First-principles data

With r2SCAN, we obtain for Cu4AlInS6 (space group Cm) (uniaxially strained by -2% along [001]) a density of states within about 0.4 eV of the Fermi level of 0.513 states/eV per atom, an energy relative to the unstrained cell of 1.833 meV/atom and a uniaxial stress, positive in tension of -1.530 GPa.
With TM, we obtain for SrRuO3 (space group Pnma) (+1.5% shear strain between [100] and [010]) a density of states within about 0.4 eV of the Fermi level of 0.859 states/eV per atom.
Calculations on Hf3ZrPd4Ge4 (space group Cm) with r2SCAN yield a density of states within about 0.4 eV of the Fermi level of 0.240 states/eV per atom.
Calculations on Zr3Ge2SiN8 (space group R3m) with PBEsol yield a density of states within about 0.4 eV of the Fermi level of 0.146 states/eV per atom.
With rev-vdW-DF2, we obtain for ZrTaSn2S8 (space group P2/m) (+2.4% biaxial strain parallel to (100), zero out-of-plane strain) a density of states within about 0.4 eV of the Fermi level of 0.241 states/eV per atom, an energy relative to the unstrained cell of 7.936 meV/atom and a mean in-plane stress, positive in tension of 2.350 GPa.
Calculations on Ti6NbAl5 (space group Cmmm) (ε_biax = +2.4% in the (010) plane) with r2SCAN yield a density of states within about 0.4 eV of the Fermi level of 0.816 states/eV per atom, an energy relative to the unstrained cell of 13.97 meV/atom and a mean in-plane stress, positive in tension of 5.410 GPa.
With HSE06, we obtain for Zn5Ir6Al (space group Immm) a density of states within about 0.4 eV of the Fermi level of 0.370 states/eV per atom.
Calculations on CrNi2Al (space group Pm-3m) with r2SCAN (remark: not the ground state) yield a density of states within about 0.4 eV of the Fermi level of 0.698 states/eV per atom, a spin polarisation near the Fermi level of 9.93 %, a largest spin moment on one atom of 3.319 μB and an energy relative to the Fm-3m order of 47.76 meV/atom.
With HSE06, we obtain for FeIr2Al4 (space group P42/mmc) a density of states within about 0.4 eV of the Fermi level of 0.168 states/eV per atom.
Calculations on Sn2CdS3 (space group Cmmm) (atomic ordering with Cmmm symmetry) with PBEsol yield a density of states within about 0.4 eV of the Fermi level of 0.152 states/eV per atom, a shear modulus (Hill average) of 30.09 GPa, a Young's modulus (Hill average) of 78.39 GPa, a highest zone-centre vibration of the computed cell of 210.4 cm⁻¹, an energy relative to the I4/mmm order of 6.150 meV/atom and a Poisson's ratio (Hill average) of 0.303.
Calculations on CdGeTeO6 (space group P-31m) (-1.5% biaxial strain parallel to (0001), zero out-of-plane strain) with HSE06+D3(BJ) yield a density of states within about 0.4 eV of the Fermi level of 0.407 states/eV per atom.
With SOGGA, we obtain for Gd2Ni8SiGe (space group Immm) a density of states within about 0.4 eV of the Fermi level of 0.645 states/eV per atom, a spin polarisation near the Fermi level of 2.29 % and a largest spin moment on one atom of 6.804 μB.
With AM05, we obtain for Ni2In (space group Pnma) (+1.5% [001] uniaxial strain, lateral dimensions fixed) a density of states within about 0.4 eV of the Fermi level of 0.842 states/eV per atom.
Calculations on Ca4Ir2TiPtN4 (space group Fmmm) with PBEsol yield a density of states within about 0.4 eV of the Fermi level of 0.454 states/eV per atom.
With LDA, we obtain for NbWCo9Cu (space group R3m) a density of states within about 0.4 eV of the Fermi level of 1.238 states/eV per atom, a spin polarisation near the Fermi level of -39.82 % and a largest spin moment on one atom of 1.255 μB.
With vdW-DF2, we obtain for RuCoNi2Si8 (space group R-3m) (uniaxially strained by -3% along [1-100]) a density of states within about 0.4 eV of the Fermi level of 0.274 states/eV per atom.
Calculations on NbCu2 (space group Cmcm) (lattice fixed to that of VCu2) with mBEEF yield a density of states within about 0.4 eV of the Fermi level of 0.581 states/eV per atom.
With rVV10, we obtain for Sn3Si3C4Ge2 (space group P3m1) (at 2 GPa) a density of states within about 0.4 eV of the Fermi level of 0.137 states/eV per atom.
Calculations on Y6As2Sb3Bi (space group C2/m) (-1.5% biaxial strain parallel to (001), zero out-of-plane strain) with r2SCAN yield a density of states within about 0.4 eV of the Fermi level of 0.118 states/eV per atom, an energy relative to the unstrained cell of 6.759 meV/atom and a mean in-plane stress, positive in tension of -2.569 GPa.
Calculations on YPtSiGe (space group Amm2) with AM05 yield a density of states within about 0.4 eV of the Fermi level of 0.340 states/eV per atom.
Calculations on CrWN2 (space group Cm) with LDA yield a density of states within about 0.4 eV of the Fermi level of 0.557 states/eV per atom and a largest spin moment on one atom of 1.900 μB.
With r2SCAN, we obtain for AuSnSb (space group P4/nmm) (remark: doubtful) a density of states within about 0.4 eV of the Fermi level of 0.323 states/eV per atom and an energy relative to the F-43m order of 11.04 meV/atom.
Calculations on MoSn3S6Se2 (space group C2/m) (at 3 GPa) with r2SCAN yield a density of states within about 0.4 eV of the Fermi level of 0.457 states/eV per atom.
With r2SCAN, we obtain for UTcC2 (space group Pnma) ([001]–[100] shear strain: +4.5%) a density of states within about 0.4 eV of the Fermi level of 1.162 states/eV per atom, an energy relative to the unstrained cell of 8.927 meV/atom and a shear stress of 5.555 GPa.
With optB86b-vdW, we obtain for Ni7Zn3 (space group C2/m) (nonmagnetic calculation) a density of states within about 0.4 eV of the Fermi level of 1.163 states/eV per atom.
With r2SCAN, we obtain for Pt10NiPd (space group P2/m) (remark: doubtful) a density of states within about 0.4 eV of the Fermi level of 1.001 states/eV per atom.
Calculations on MnCu2 (space group Pnma) with PBEsol yield a density of states within about 0.4 eV of the Fermi level of 0.656 states/eV per atom and a largest spin moment on one atom of 3.079 μB.
With GAM, we obtain for ZrSi3 (space group Pm-3m) a density of states within about 0.4 eV of the Fermi level of 0.427 states/eV per atom.
With TPSS, we obtain for Hf3TaSiGe (space group C2) a density of states within about 0.4 eV of the Fermi level of 0.411 states/eV per atom.
With PBEsol, we obtain for La2Cu2O5 (space group Pbam) (ε_biax = -0.8% in the (100) plane) a density of states within about 0.4 eV of the Fermi level of 0.248 states/eV per atom, an energy relative to the unstrained cell of 0.990 meV/atom and a mean in-plane stress, positive in tension of -1.565 GPa.
With PBEsol, we obtain for FeAu4PdSb (space group P4/mmm) (remark: not the ground state) a density of states within about 0.4 eV of the Fermi level of 0.795 states/eV per atom and a largest spin moment on one atom of 3.132 μB.
With PBEsol, we obtain for NiPdIn2 (space group Pmm2) (+0.5% biaxial strain in the (001) plane) a density of states within about 0.4 eV of the Fermi level of 0.421 states/eV per atom, an energy relative to the unstrained cell of 0.515 meV/atom and a mean in-plane stress, positive in tension of 0.946 GPa.